compound & space group & functional & result \\
\hline
AgCuNiSn & Ama2 & r2SCAN+rVV10 & DOS within ~0.2 eV of E_F 0.376 states/eV per atom \\
V4C2PS & P-6m2 & r2SCAN & DOS within ~0.2 eV of E_F 0.544 states/eV per atom; VRH shear modulus G 139.9 GPa; isotropic Young's modulus in the Voigt–Reuss–Hill (VRH) scheme 346.9 GPa; c11 380.7 GPa; c12 112.5 GPa; c13 159.1 GPa \\